- zinc-blende GaAs, gallium–vacancy defect pair (Ga(As)–Va(As)), charge 0, spin 1/2, about C1 symmetry, nucleus: Ga with 1 Ga at 2.41 Å and 3 As at 2.45 to 2.50 Å, 2.41 Å from the atom with the most spin: HSE06 hybrid DFT (remark: rough, as it's sensitive to the k-mesh; the isotropic part lacks core polarization) A_iso(⁶⁹Ga) 44.3 MHz, b(⁶⁹Ga) (axial hf term, A∥ = a + 2b) 5.77 MHz
- α-GaN, indium–lithium defect pair (In(Ga)–Li(Ga)), charge 0, spin 1, about C1 symmetry, nucleus: Ga with 4 N at 1.91 to 1.96 Å, 1.96 Å from the atom with the most spin: DD-PBE0 on HSE06 geometries (remark: the isotropic part lacks core polarization) A_iso(⁶⁹Ga) -45.8 MHz, b(⁶⁹Ga) (axial hf term, A∥ = a + 2b) 1.16 MHz
- β-Ga₂O₃, lithium–silicon defect pair (Li(Ga)–Si(Ga)), charge 0, spin 1/2, on the Ga site with 4 O at a mean 1.84 Å and the Ga site with 4 O at a mean 1.84 Å, about C1 symmetry, nucleus: Ga with 4 O at 1.83 to 1.86 Å, 3.3 Å from the atom with the most spin: DD-PBE0 on HSE06 geometries (remark: the isotropic part lacks core polarization) A_iso(⁶⁹Ga) -13.5 MHz, b(⁶⁹Ga) (axial hf term, A∥ = a + 2b) 0.49 MHz
- zinc-blende GaP [F-43m], Au on Ga's site, charge -1, spin 1/2, about Cs symmetry, nucleus: Ga with 4 P at 2.32 to 2.37 Å, 5.95 Å from the atom with the most spin: r²SCAN on HSE06 geometries (remark: the isotropic part lacks core polarization; in a test radical the isotropic part was over 25% off the all-electron value) A_iso(⁶⁹Ga) 38.6 MHz, b(⁶⁹Ga) (axial hf term, A∥ = a + 2b) 4.33 MHz